Simulation summary

At the MACE-MPA-0 (machine-learned potential) level, N6 P1 Ta1 Zn4 in #8 shows a formation energy per atom of -0.46 eV/atom. According to r2SCAN+SOC, Fe2 Ge2 La1 in #139 has a cell volume per atom of 17.2 Å^3/atom.